First-principles data

Within SevenNet-l3i5 (machine-learned potential), a substitutional Cu atom (Cu_Cr) in bcc chromium (sublattice concentration 1/32) is found to have a substitution energy of 0.46 eV. the (100) tetragonal Cu8Si surface (space group I4/mmm) (slab thickness = 15.0 Å) was studied in DFT-PBEsol, where its work function equals 4.42 eV.